* hexagonal β-CuCNS, Ta_Cu defect, substituted fraction x = 1/8: r²SCAN+D3(BJ) total spin magnetic moment of the cell 2 μ_B
* Al6BP7 in R3m, neutral Al vacancy (site 5 of 6), 56-atom cell: r2SCAN (remark: doubtful: the moment doesn't fit the electron count, so bands are partly filled on this k-mesh) total spin magnetic moment of the cell 1.222 μ_B, largest on-site spin moment 0.389 μ_B
* barium pyrovanadate in P-1, Ti_V defect (5-fold site), substituted fraction x = 1/8: BLYP total spin magnetic moment of the cell 1 μ_B, largest on-site spin moment 0.639 μ_B
* Cd2Zn2SSe3 in P3m1, Bi substituting for Se (next to 4 Zn), 1 in 12: LDA (remark: doubtful: the moment doesn't fit the electron count, so bands are partly filled on this k-mesh) total spin magnetic moment of the cell 0.557 μ_B, largest on-site spin moment 0.114 μ_B
* nickel(II) orthosilicate spinel, Fe_Ni defect, substituted fraction x = 1/8: BLYP total spin magnetic moment of the cell 18 μ_B, largest on-site spin moment 3.614 μ_B
* Ga1 N6 Sc5 in Pmmm, C_N defect (site 2 of 4), substituted fraction x = 1/24: r²SCAN+D3(BJ)-ATM (remark: doubtful) total spin magnetic moment of the cell 0.371 μ_B, largest on-site spin moment 0.128 μ_B
* Ag1 F1 Ra1 S1 in P4/nmm, Hg_Ag defect, substituted fraction x = 1/8: optB88-vdW (remark: doubtful: the moment doesn't fit the electron count, so bands are partly filled on this k-mesh) total spin magnetic moment of the cell 0.778 μ_B, largest on-site spin moment 0.158 μ_B
* Co2 Fe3 Mn3 Ni4 in P4mm, Pt_Ni defect (site 1 of 4), 25% Pt substitution: PBEsol (remark: doubtful) total spin magnetic moment of the cell 12.95 μ_B
* Ca6ZrSe8 in Fm-3m, neutral Ca interstitial, 30-atom cell: LDA (remark: doubtful) total spin magnetic moment of the cell 0.000 μ_B
* TaCl3Br in Immm, S substituting for Br, 1 in 8: r²SCAN+D3(BJ)-ATM total spin magnetic moment of the cell 1 μ_B, largest on-site spin moment 0.282 μ_B
* Cs1 La1 Te2 in R-3m, V_La× defect, 28-site supercell: PBEsol (remark: doubtful: the moment doesn't fit the electron count, so bands are partly filled on this k-mesh) total spin magnetic moment of the cell 2.508 μ_B, largest on-site spin moment 0.250 μ_B
* Ba1 I4 O12 Pd1 in P1, Sn_I defect (site 3 of 4), 8.33% Sn substitution: PBEsol total spin magnetic moment of the cell 0.999 μ_B, largest on-site spin moment 0.370 μ_B
* Al1 Ga2 N3 in Pm, V_N× defect (site 4 of 6), 48-site supercell: r2SCAN total spin magnetic moment of the cell 1 μ_B, largest on-site spin moment 0.100 μ_B
* HfTi2GeO8 in Immm, F substituting for O (next to 1 Hf and 2 Ti), 1 in 32: r²SCAN+D3(BJ)-ATM (remark: doubtful: the moment doesn't fit the electron count, so bands are partly filled on this k-mesh) total spin magnetic moment of the cell 0.817 μ_B, largest on-site spin moment 0.222 μ_B
* Ba3 Ni1 O9 Ru2 in P-3m1, V_Ba× defect (site 2 of 2), 30-site supercell: r²SCAN-L (remark: not the ground state) total spin magnetic moment of the cell 14 μ_B, largest on-site spin moment 1.804 μ_B
* cadmium sulphide in R3m, P_S defect (site 3 of 3), substituted fraction x = 1/12: PBEsol (remark: doubtful: the moment doesn't fit the electron count, so bands are partly filled on this k-mesh) total spin magnetic moment of the cell 0.554 μ_B, largest on-site spin moment 0.172 μ_B